First-principles data

formula & case & method & remark & E$_{form}$,min + E$_{mig}$ (long-range), charge +1 [eV] \\
\hline
interstitial H in a-InGaZnO$_{4}$ at a reduced density of 5.53 g/cm³ & number of atoms: 168, sample index: 7, Fermi level: CBM, reference: ½H$_{2}$ & HISS & a learned potential made the glass; the activation energy is too high, to judge by measurements & 0.63 \\